DFT results

Q: What does HSE06 give for a (100) slab of tetragonal TaCs3O4 (I-42m) (d_slab = 6.1 Å)?
A: The specific surface energy is 0.18 J/m².

Q: What does r2SCAN give for a (11-20) slab of rhombohedral Zr2HfN (R-3m) (d_slab = 4.8 Å)?
A: The specific surface energy is 2.03 J/m².